Simulation summary

crystal & system & functional & remark & net Al gain per ALD cycle at a substrate temperature of 400 °C [atoms/nm²] & net Ni gain per ALD cycle at a substrate temperature of 400 °C [atoms/nm²] \\
\hline
thermal ALD of Ni2Al3 on Al-terminated Ni2Al3(10-11) from Ni(CH2CHCH2)Cp, then Al(N(CH3)2)3, then H2 & doses: 10 Pa for 2 s then 100 Pa for 10 s then 100 Pa for 10 s, with 5 s purges & a mean-field microkinetic model on r2SCAN+rVV10//rev-vdW-DF2 (worse than guessing on published processes) & this model missed its lab check; growth from the precursor alone may be false; the model has no sink for the precursor's carbon, so any that stays limits growth; no growth of Ni2Al3, with solid C favoured; that may be false, as this functional puts deposition too far uphill; not yet steady & 0.00 & 0.00 \\